Simulation summary

Calculations on Sb substituting for Sn (next to 1 Ge, 1 Si and 2 Sn) in SnGe2Si4 (space group P1) (1 in 4) with r²SCAN yield a density of states N(E) averaged over approximately EF ± 0.4 eV of 0.193 states/eV per atom.

With r²SCAN+D3(BJ)-ATM, we obtain for Ca3Ir2B (space group C2/c) a density of states N(E) averaged over approximately EF ± 0.4 eV of 0.434 states/eV per atom.

With HSE, we obtain for Ta2NiAl3 (space group R-3m) a density of states N(E) averaged over approximately EF ± 0.4 eV of 0.392 states/eV per atom.

Calculations on LiNi2Si (space group Fm-3m) with GGA-PBEsol yield a density of states N(E) averaged over approximately EF ± 0.4 eV of 0.545 states/eV per atom.

Calculations on Cd substituting for Mg in CaMg4Pd2 (space group P42/mnm) (1 in 16) with HSE12s yield a density of states N(E) averaged over approximately EF ± 0.4 eV of 0.368 states/eV per atom.

With GGA-PBEsol, we obtain for neutral antisite Ti on the Si sublattice (Ti_Si) (3-fold site) in ScCoTiSi2 (space group C2/m) (30-site supercell) a density of states N(E) averaged over approximately EF ± 0.4 eV of 0.709 states/eV per atom.

With rVV10, we obtain for AuAsTe (space group Pca21) (remark: doubtful: the average over energy may be far from the value at the Fermi level itself, and can even change the other way) a density of states N(E) averaged over approximately EF ± 0.4 eV of 0.152 states/eV per atom.

Calculations on Li substituting for Ag (Li_Ag) in AgGa2Se4 (space group P-42m) (site fraction 1/4) with DFT-LDA yield a density of states N(E) averaged over approximately EF ± 0.4 eV of 0.419 states/eV per atom.